Zn3HgS4 (zinc mercury sulfide) in P-43m was studied in LAK (remark: doubtful: it includes the strain energy of another functional's geometry), where its excess enthalpy over a mechanical mixture of F-43m ZnS and F-43m HgS equals 21.58 meV per atom.